DFT results

At the HSE06 level, MgCu2-type ZrW2 (structure optimized with r2SCAN) shows an average carrier speed at the Fermi level of 7.85 ×10⁵ m/s.
At the r2SCAN level, MgGa2 (space group #194) (structure optimized with r2SCAN) shows an average carrier speed at the Fermi level of 9.29 ×10⁵ m/s.
At the HSE06 level, Sc3MgRu2 (space group #123) (structure optimized with r2SCAN) shows an average carrier speed at the Fermi level of 5.89 ×10⁵ m/s.
At the PBEsol level, cubic dititanium carbide (structure optimized with r2SCAN) shows an average carrier speed at the Fermi level of 3.45 ×10⁵ m/s.
At the HSE06 level, Hf3Cu4Ge2 (space group #189) (structure optimized with r2SCAN) shows an average carrier speed at the Fermi level of 4.09 ×10⁵ m/s.
According to HSE06, La5Ru3Al2 (space group #199) (structure optimized with r2SCAN) has an average carrier speed at the Fermi level of 3.07 ×10⁵ m/s.
According to r2SCAN, CaZnSn (space group #194) (structure optimized with r2SCAN) has an average carrier speed at the Fermi level of 5.80 ×10⁵ m/s.
According to LAK, CaCu2Sn2 (space group #12) (r²SCAN geometry, b < c < a setting) has an average carrier speed at the Fermi level of 8.64 ×10⁵ m/s.
According to LAK, YAl2Si2 (space group #164) (structure optimized with r2SCAN) has an average carrier speed at the Fermi level of 7.95 ×10⁵ m/s.
According to PBEsol, maldonite (Au2Bi) (structure optimized with r2SCAN) has an average carrier speed at the Fermi level of 8.58 ×10⁵ m/s.
According to r2SCAN+SOC, Zr3Au2Al (space group #227) (structure optimized with r2SCAN) has an average carrier speed at the Fermi level of 1.82 ×10⁵ m/s.
According to LAK, CsCl-type IrGa (space group Pm-3m) (r2SCAN structure) has an average carrier speed at the Fermi level of 9.14 ×10⁵ m/s.